- gaseous AlMe2(nBu), name: butyldimethylaluminium: ωB97X-D3(BJ) smallest aluminum–carbon internuclear separation (central atom to ligand) 1.960 Å, largest Al–C separation between centre and ligand 1.965 Å, minimum bond angle θ(C–Al–C) 119 degrees, θ_max(C–Al–C) 121 degrees
- gaseous [AlMe2(vinyl)]2: PBE0-D3(BJ) shortest Al–C bond distance between the central atom and a ligand 1.961 Å, longest Al-C bond length, centre to ligand 2.124 Å, IAO partial charge of the central Al atom 1.04 e, atoms-in-molecules (AIM) charge of the central Al atom 2.33 e, interatomic distance between the two central atoms 2.644 Å
- gaseous AlMe3(NMe3)⁺, doublet, cation of: trimethyl(trimethylamine)aluminium: ωB97X-D3(BJ) smallest aluminum–carbon internuclear separation (central atom to ligand) 1.937 Å, largest Al–C separation between centre and ligand 2.352 Å, Al–N distance 1.989 Å, minimum bond angle θ(C–Al–C) 97 degrees, θ_max(C–Al–C) 132 degrees, narrowest C–Al–N angle 102 degrees
- gaseous AlMe3(OH2)⁺, doublet, cation of: aquatrimethylaluminium: ωB97X-D3(BJ) smallest aluminum–carbon internuclear separation (central atom to ligand) 1.928 Å, largest Al–C separation between centre and ligand 2.326 Å, Al–O distance 1.931 Å, minimum bond angle θ(C–Al–C) 100 degrees, θ_max(C–Al–C) 141 degrees, narrowest C–Al–O angle 99 degrees
- gaseous AlCpH2⁺, doublet, cation of: (cyclopentadienyl)dihydridoaluminium: ωB97X-D3(BJ) smallest aluminum–carbon internuclear separation (central atom to ligand) 2.304 Å, largest Al–C separation between centre and ligand 2.341 Å, distance between the central Al atom and a coordinating H atom 1.574 Å, Cp(centroid)–Al–H 115 degrees, ∠H–Al–H 130 degrees
- gaseous Al(EtCp)Me2⁺, doublet, cation of: (ethylcyclopentadienyl)dimethylaluminium: ωB97X-D3(BJ) smallest aluminum–carbon internuclear separation (central atom to ligand) 1.939 Å, largest Al–C separation between centre and ligand 2.639 Å, ∠C–Al–C 127 degrees, smallest C-Al-EtCp angle 109 degrees, largest C-Al-EtCp angle 124 degrees
- gaseous AlMe2(iBu)⁻, doublet, anion of: isobutyldimethylaluminium: ωB97X-D3(BJ) (remark: the ion is at best metastable) smallest aluminum–carbon internuclear separation (central atom to ligand) 2.016 Å, largest Al–C separation between centre and ligand 2.028 Å, minimum bond angle θ(C–Al–C) 110 degrees, θ_max(C–Al–C) 113 degrees